Simulation summary

1. titanite-type CaAlSiO<sub>4</sub>F: r²SCAN mean distance from Ca to its 7 nearest neighbours 2.404 Å